DFT results

* W at the Ru(0001)/TiN(111) coincidence interface with Ti-terminated TiN, one solute atom per 1.01 nm², matched at 16:13 surface cells, rotated by 13.9°, TiN strained by 0.3% and 0.3%: r²SCAN (remark: not checked against measurements; an idealized interface, with no sites tried inside the TiN; the conductor would break within itself first) free-surface segregation energy of a substitutional solute in bulk ruthenium, segregated to the TiN fracture surface (negative if bound) 3.07 eV